Computed values

Within r2SCAN, Zr₅Si₂Bi₂ (Cmce) is found to have an ω_p of 2.12 eV, an RMS Fermi velocity of 2.34 ×10⁵ m/s, a ρ·λ of 28.6 ×10⁻¹⁶ Ω m², a minimum plasma energy ħω_p of 1.61 eV, a largest principal plasma frequency of 2.41 eV and a ρ × λ (best axis) of 23.1 ×10⁻¹⁶ Ω m².
HfPtAl₂ (Cmcm) was studied in r2SCAN, where its ω_p equals 4.11 eV, its RMS Fermi velocity equals 5.92 ×10⁵ m/s, its ρ·λ equals 18.2 ×10⁻¹⁶ Ω m², its minimum plasma energy ħω_p equals 3.84 eV, its largest principal plasma frequency equals 4.40 eV and its ρ × λ (best axis) equals 15.8 ×10⁻¹⁶ Ω m².
Ca2PdAu3Zn4 (P-4m2) was studied in r2SCAN, where its ω_p equals 4.76 eV, its RMS Fermi velocity equals 6.54 ×10⁵ m/s, its ρ·λ equals 15.5 ×10⁻¹⁶ Ω m², its minimum plasma energy ħω_p equals 4.47 eV, its largest principal plasma frequency equals 4.90 eV and its ρ × λ (best axis) equals 14.0 ×10⁻¹⁶ Ω m².
Within r2SCAN, SrPdBN (P4/nmm) is found to have an ω_p of 0.73 eV, an RMS Fermi velocity of 2.53 ×10⁵ m/s, a ρ·λ of 248 ×10⁻¹⁶ Ω m², a minimum plasma energy ħω_p of 0.60 eV, a largest principal plasma frequency of 0.78 eV and a ρ × λ (best axis) of 217 ×10⁻¹⁶ Ω m².
Within r2SCAN, La₃CuIn₃Ge₂ (P6̄2m) is found to have an ω_p of 2.66 eV, an RMS Fermi velocity of 3.45 ×10⁵ m/s, a ρ·λ of 26.1 ×10⁻¹⁶ Ω m², a minimum plasma energy ħω_p of 2.59 eV, a largest principal plasma frequency of 2.69 eV and a ρ × λ (best axis) of 25.1 ×10⁻¹⁶ Ω m².
Mg₂PtAg (Pmmm) was studied in r2SCAN, where its ω_p equals 7.36 eV, its RMS Fermi velocity equals 10.8 ×10⁵ m/s, its ρ·λ equals 10.3 ×10⁻¹⁶ Ω m², its minimum plasma energy ħω_p equals 6.60 eV, its largest principal plasma frequency equals 7.83 eV and its ρ × λ (best axis) equals 9.52 ×10⁻¹⁶ Ω m².
LaInGe (P3m1) was studied in r2SCAN, where its ω_p equals 1.90 eV, its RMS Fermi velocity equals 4.94 ×10⁵ m/s, its ρ·λ equals 73.9 ×10⁻¹⁶ Ω m², its minimum plasma energy ħω_p equals 1.72 eV, its largest principal plasma frequency equals 1.98 eV and its ρ × λ (best axis) equals 71.7 ×10⁻¹⁶ Ω m².
Within r2SCAN, CaMg5Pt2 (Immm) is found to have an ω_p of 5.31 eV, an RMS Fermi velocity of 6.98 ×10⁵ m/s, a ρ·λ of 13.4 ×10⁻¹⁶ Ω m², a minimum plasma energy ħω_p of 5.09 eV, a largest principal plasma frequency of 5.42 eV and a ρ × λ (best axis) of 12.7 ×10⁻¹⁶ Ω m².
La2CoNiSn4 (Amm2) was studied in r2SCAN, where its ω_p equals 2.02 eV, its RMS Fermi velocity equals 3.38 ×10⁵ m/s, its ρ·λ equals 44.7 ×10⁻¹⁶ Ω m², its minimum plasma energy ħω_p equals 1.52 eV, its largest principal plasma frequency equals 2.31 eV and its ρ × λ (best axis) equals 34.7 ×10⁻¹⁶ Ω m².
CaMnSbO₆ (P3̄1c) was studied in r2SCAN+U, where its ω_p equals 0.93 eV, its RMS Fermi velocity equals 0.83 ×10⁵ m/s, its ρ·λ equals 52.3 ×10⁻¹⁶ Ω m², its minimum plasma energy ħω_p equals 0.74 eV, its largest principal plasma frequency equals 1.22 eV and its ρ × λ (best axis) equals 32.3 ×10⁻¹⁶ Ω m².
Within r2SCAN, Rh₂SnSb (P2₁/m) is found to have an ω_p of 3.59 eV, an RMS Fermi velocity of 7.15 ×10⁵ m/s, a ρ·λ of 28.2 ×10⁻¹⁶ Ω m², a minimum plasma energy ħω_p of 2.55 eV, a largest principal plasma frequency of 4.86 eV and a ρ × λ (best axis) of 15.8 ×10⁻¹⁶ Ω m².
Y3Mg4S8 (C2/m) was studied in r2SCAN, where its ω_p equals 2.56 eV, its RMS Fermi velocity equals 5.90 ×10⁵ m/s, its ρ·λ equals 46.3 ×10⁻¹⁶ Ω m², its minimum plasma energy ħω_p equals 1.48 eV, its largest principal plasma frequency equals 3.08 eV and its ρ × λ (best axis) equals 33.6 ×10⁻¹⁶ Ω m².
Ag3Au2Zn8 (R-3m) was studied in r2SCAN, where its ω_p equals 5.87 eV, its RMS Fermi velocity equals 9.60 ×10⁵ m/s, its ρ·λ equals 14.6 ×10⁻¹⁶ Ω m², its minimum plasma energy ħω_p equals 5.70 eV, its largest principal plasma frequency equals 6.20 eV and its ρ × λ (best axis) equals 13.7 ×10⁻¹⁶ Ω m².
Within r2SCAN, Pa₄AmO₁₀ (R3̄m) is found to have an ω_p of 1.38 eV, an RMS Fermi velocity of 1.46 ×10⁵ m/s, a ρ·λ of 43.2 ×10⁻¹⁶ Ω m², a minimum plasma energy ħω_p of 0.36 eV, a largest principal plasma frequency of 1.68 eV and a ρ × λ (best axis) of 30.0 ×10⁻¹⁶ Ω m².
La2Mn2C3 (C2/m) was studied in r2SCAN, where its ω_p equals 2.65 eV, its RMS Fermi velocity equals 2.96 ×10⁵ m/s, its ρ·λ equals 21.5 ×10⁻¹⁶ Ω m², its minimum plasma energy ħω_p equals 2.00 eV, its largest principal plasma frequency equals 3.59 eV and its ρ × λ (best axis) equals 12.2 ×10⁻¹⁶ Ω m².
Nb3VMn4 (P4/mmm) was studied in r2SCAN, where its ω_p equals 3.98 eV, its RMS Fermi velocity equals 4.19 ×10⁵ m/s, its ρ·λ equals 14.2 ×10⁻¹⁶ Ω m², its minimum plasma energy ħω_p equals 3.09 eV, its largest principal plasma frequency equals 4.35 eV and its ρ × λ (best axis) equals 12.7 ×10⁻¹⁶ Ω m².